* Y2RuNiGe4 in Amm2: SevenNet-0 (machine-learned potential) enthalpy of formation -0.7 eV/atom
* tetragonal MgPb2ZnSe4 in I-4: HSE06 enthalpy of formation -0.7 eV/atom
* ZnHgSeTe in P3m1: LDA enthalpy of formation -0.3 eV/atom
* tetragonal LaFeIrSi2 in I-4m2: r2SCAN enthalpy of formation -0.8 eV/atom
* rhombohedral Ba2MgN6Ge6O6 in R-3: PBEsol enthalpy of formation -1.1 eV/atom
* Hf2ZrSe4Te2 in Cm: rev-vdW-DF2 enthalpy of formation -1.2 eV/atom
* hexagonal Ti4AlC2O in P-6m2: HSE06 enthalpy of formation -1.4 eV/atom
* Ag4PbBi in F-43m: SevenNet-l3i5 (machine-learned potential) enthalpy of formation 0.0 eV/atom
* K2TlInSb2 in Cm: PBEsol enthalpy of formation -0.3 eV/atom
* tetragonal EuAg2Ga2 in I4/mmm: PBEsol enthalpy of formation -0.4 eV/atom
* CrW2CN2 in I4/mmm: HSE06 enthalpy of formation 0.2 eV/atom
* monoclinic Pt4AgPdGe2 in Cm: PET-OMAD-S (machine-learned potential) enthalpy of formation -0.3 eV/atom
* trigonal BaAt2 in P-3m1: r2SCAN+D3(BJ) enthalpy of formation -2.0 eV/atom
* FeGaAl in I4mm: LDA enthalpy of formation -0.3 eV/atom
* trigonal Ca6SO2I6 in P-31m: rVV10 enthalpy of formation -2.2 eV/atom
* ZnPb3Se2Te2 in Cmmm: PBEsol enthalpy of formation -0.4 eV/atom
* Au4TeSe5 in I4/m: r2SCAN+D3(BJ) (remark: doubtful: it includes the strain energy of another functional's geometry) enthalpy of formation 0.1 eV/atom
* tetragonal Ni2CuSb in P4/mmm: PET-OMat-S (machine-learned potential) enthalpy of formation -0.1 eV/atom
* cubic NiFe in Pm-3m: mBEEF enthalpy of formation 0.0 eV/atom
* Sr3Rh7Cu2 in R-3m: r2SCAN enthalpy of formation -0.2 eV/atom
* tetragonal cesium tetrafluoromanganate(II) in I4/mmm: r2SCAN+rVV10 (remark: not the ground state) enthalpy of formation -3.0 eV/atom
* monoclinic ordered ZnTe0.375Se0.625 in Cm: rVV10 enthalpy of formation -0.5 eV/atom
* NbPtIn in P-62m: PET-OMAD-S (machine-learned potential) enthalpy of formation -0.3 eV/atom
* NbPtNi2Al4 in R3m: HSE06 enthalpy of formation -0.7 eV/atom